First-principles data

| Crystal | Space group | Theory | Formation enthalpy [eV per atom] |
|---|---|---|---|
| Ba2AuAs | Fm-3m, cubic | PET-OMat-S (machine-learned potential) | -0.9 |